Compound  Space group  Case  Functional  Remark  Result
Mo₃Zn  Pm3̄n  -  GGA-PBEsol  -  enthalpy of formation 0.0 eV/atom
Bi2SO5  P1  at 7.5 GPa  GGA-PBEsol  -  electron effective mass m* 0.49 m₀
LiAgAlInS₄  I4̄  -  GGA-PBEsol  -  V/N 22 Å^3/atom
SiSn  F-43m  -0.75% biaxial strain in the (111) plane  HSE06  doubtful  electron effective mass m* 0.26 m₀
Fe₃Co₃Pt₂  Pmm2  -  WC  doubtful: it includes the strain energy of another functional's geometry  enthalpy of formation -0.1 eV/atom
SnPtO₄  Cmmm  (100) plane strained biaxially by -1.5%  mBEEF  -  V/N 11 Å^3/atom
LuBiO₃  R3c  -  HSE06  -  isotropic shear modulus μ (Hill approximation) 35.74 GPa; Young's modulus (Voigt–Reuss–Hill average) 81.61 GPa; C11 117.6 GPa; C12 37.43 GPa; C13 -1.67 GPa; C33 66.06 GPa
RbKCuP  P2₁/m  -  GGA-PBEsol  doubtful  harmonic average of the effective mass of holes over crystal directions 2.033 m₀
Y₂SiWO₈  I4̄  -  r²SCAN  -  calculated Eg^dir 3.370 eV
Pt₃In  I4/mmm  +0.8% [110] uniaxial strain  r²SCAN  -  mean lateral strain ε_lat -0.306 %
Sc₂TiCu  P4/mmm  -1% [001] uniaxial strain  LDA (VWN)  -  density of states N(E) averaged over approximately EF ± 0.2 eV 1.185 states/eV per atom; Fermi-surface average of vF 2.380 10⁵ m/s
CuMoFe₂Pt₄  P4/mmm  -  HSE06  -  magnetic moment per atom 0.9 μB/atom